Q: What does r2SCAN, for one domain at 0 K give for GaLiB$_2$O$_5$ in Ima2?
A: The unsigned longitudinal piezoelectric modulus d in the c direction is 1.8 pC/N.